Simulation summary

- FePdTe4 (space group P2/m): r2SCAN+rVV10 second-order elastic constant C44 34.2 GPa, second-order elastic constant C55 19.5 GPa, second-order elastic constant C66 15.3 GPa, second-order elastic constant C15 0.5 GPa, second-order elastic constant C25 -10.7 GPa, second-order elastic constant C35 10.1 GPa
- tetragonal ScCoBC (space group P4/nmm): r2SCAN + SOC m_orb(Co) for M ∥ c 0.056 μB, orbital moment μ_L of Co for spins parallel to the a axis 0.046 μB
- monoclinic FeTe3O7Cl (space group P21/c): r2SCAN+U+rVV10 shifted to the HSE06 gap direct absorption edge (α = 1 μm⁻¹) 3.40 eV, computed excess of the optical onset over the energy gap 0.04 eV, direct absorption edge (α = 10 μm⁻¹) 3.92 eV, direct absorption coefficient at 589 nm 0.00 per μm, limiting efficiency of a 0.5-micrometre-thick solar cell based on the direct absorption spectrum 1.7 %
- SrSnTe2 (space group P21/c): r2SCAN+rVV10 average volume per atom 35.6 Å³ per atom